Simulation summary

## Ni7 Re1 (Fm-3m)
r2SCAN results
magnetic moment: 0.48 μB/atom

## Ag1 Ga1 Se3 Zn1 (Cc)
r2SCAN results
magnetic moment: 0.00 μB/atom

## Sr4(CN2)N2 (Pnma)
HSE06 results
magnetic moment: 0.00 μB/atom

## Sb1 Sc2 Se1 (Pmmn)
r2SCAN results
magnetic moment: 0.00 μB/atom